Q: What does r2SCAN+rVV10 give for ZrCl₄-adsorbed hydroxylated anatase TiO₂ (001) surface, 4.7 terminal OH groups/nm² (associative (non-dissociative) adsorption at 0.78 nm⁻²) (remark: the real surface's reconstruction is left out)?
A: The shortest Cl(adsorbate)-Ti(surface) bond length is 2.43 angstrom, the shortest Zr(adsorbate)-O(surface) bond length is 2.12 angstrom and the largest Zr-Cl bond length change upon adsorption is 0.333 angstrom.

Q: What does r2SCAN+rVV10 give for WOCl₄ on clean TiN(100) (associative (non-dissociative) adsorption at 0.86 nm⁻²)?
A: The shortest Cl(adsorbate)-Ti(surface) bond length is 2.43 angstrom, the shortest W(adsorbate)-N(surface) bond length is 2.14 angstrom, the shortest O(adsorbate)-Ti(surface) bond length is 2.03 angstrom, the largest W-Cl bond length change upon adsorption is 0.275 angstrom and the largest W-O bond length change upon adsorption is 0.116 angstrom.

Q: What does rev-vdW-DF2 give for AlMe2Cl adsorbed on bare C54-TiSi2(001) (associative (non-dissociative) adsorption at 0.64 nm⁻²) (remark: the thin slab distorts; the surface is metastable, as it has a lower form; at best metastable, as a reacted form is lower in r2SCAN+rVV10)?
A: The shortest Cl(adsorbate)-Ti(surface) bond length is 2.52 angstrom.